Simulation summary

Task: estimate the HSE06 on r²SCAN geometries result for an In atom (bonded to 5 O; 3.77 Å from the defect) at an O vacancy (charge 0; the missing O was bonded to 1 Ga and 3 Zn; nearest metals Ga at 1.6 Å, Zn at 1.8 Å, Zn at 1.8 Å, Zn at 3.1 Å and Ga at 3.4 Å) in amorphous phase of InGaZnO<sub>4</sub> (3 K/ps quench) (remark: such values missed their lab check, which had only other elements; a learned potential made the glass).
Answer: C_Q (e²qQ/h) of ¹¹⁵In 279 MHz